DFT results

DFT-r2SCAN gives orthorhombic YIrB₄ (space group Cmmm) a modulus of rigidity (G) of 157 GPa, a tensile modulus of 385 GPa, a Poisson's ratio ν of 0.23, a crystal density of 8.75 g/cm^3, an incompressibility K of 235 GPa and a universal elastic anisotropy index of 0.67.